First-principles data

We ran DFT-HSE06 on the complex formed by a zinc-for-gallium substitution and an oxygen vacancy defect (ZnGa–VO) in beta-Ga2O3 in C2/m (spin-1/2 center with net charge 0 and roughly C1 symmetry, on the oxygen site surrounded by 3 Ga at 1.91 Å on average and the gallium site surrounded by 6 O at 2.00 Å on average) (remark: this charge is never the stable one) and found that its combined contribution of all gallium atoms to the net spin magnetisation is 0.59 electrons, its combined contribution of all oxygen atoms to the net spin magnetisation is 0.35 electrons and its combined contribution of all zinc atoms to the net spin magnetisation is 0.06 electrons.
We ran DFT-HSE06 on a molybdenum interstitial defect (Mo_i) in GaN (gallium nitride) (q = +1, S = 1/2, approximately C_3v symmetry) and found that its combined contribution of all gallium atoms to the net spin magnetisation is 0.05 electrons, its combined contribution of all molybdenum atoms to the net spin magnetisation is 0.78 electrons and its combined contribution of all nitrogen atoms to the net spin magnetisation is 0.18 electrons.